First-principles data

Formula & Case & Method & Remark & Energy change from the bare film (per O replaced by 2 F, taking up HF and giving off H2O, negative if favorable) [eV] & Change in ionisation energy from the bare film (from the bulk band edge, mean of both faces) [eV] \\
\hline
free-standing (001) slab of monoclinic (P21/c) ZrO2 with 2 cation layers & 2 × (O → 2 F) per face per cell, cell area 27 Å² & HSE06 on r²SCAN+rVV10 geometries & not checked against measurements; the bare film is only metastable & -2.261 & 2.62 \\